DFT results

According to r2SCAN+rVV10, Si at the Rh(111)/bilayer graphene coincidence interface (most stable site, one solute atom per 0.81 nm², matched at 13:16 surface cells, rotated by 13.9°, graphene strained by -1.6% and -1.6%) (remark: an idealized interface, with no sites tried inside the graphene) has a nearest Rh neighbor distance of the Si solute of 2.50 Å, a Bader charge of solute Si of 0.56 e, a Hirshfeld-partitioned magnetic moment of solute Si of 0.00 Bohr magnetons and an atomic volume of the Si solute (Voronoi) of 15.6 Å3.